First-principles data

When the elementary step NiI₂* + * → NiI* + I* on Ni(111) is calculated with rev-vdW-DF2 (remark: the saddle has no imaginary mode on a rigid slab), the r(Ni···I) of the scissile bond in the transition structure is 3.76 Å, the net adsorbate charge at the transition state from Bader analysis is -0.22 e and the zero-point vibrational energy correction to the forward reaction barrier is -0.01 eV.